DFT results

At the DFT-HSE06 level, a Pt_Ti center in L12 TiPd3 (1 in 8) (remark: doubtful: it includes the strain energy of another functional's geometry) shows a substitution energy of 2.21 eV. According to rev-vdW-DF2, BaBi3 in #221 (remark: doubtful) has a density of states within about 0.4 eV of the Fermi level of 0.581 states/eV per atom. According to DFT-PBEsol, Mn3FePdNi5 in #25 (remark: doubtful: the cell and its end members may not have kept one structure) has an energy of mixing from Fe4PdNi5 and Mn4PdNi5 in the Pmmm structure of 16.43 meV/atom. At the WC level, Na5H4F (1 0 0) in #12 (9.7 Å film) (remark: doubtful: it includes the strain energy of another functional's geometry) shows a surface energy of 0.72 J/m2.